Task: estimate the r²SCAN+rVV10 result for a loss peak (mostly the symmetric C-H stretch of CH3 bonded to N) in the infrared difference spectrum (after less before, reacting groups only, field normal to the surface, 20 cm-1 line width) of the step O-H* + O-Hf(C5H5)(NMe2)2* → (O)2Hf(C5H5)(NMe2)* + HNMe2 (earlier: HfCp(NMe2)3 binds at O-H and loses NMe2 as HNMe2) on a-SiO2 (4.1 OH/nm²) (cell area 1.5 nm²) (remark: such values missed their lab check in r2SCAN+rVV10; one small patch, and a learned potential made the glass; the product may have lower forms).
Answer: vibrational frequency in the harmonic approximation 2940 cm^-1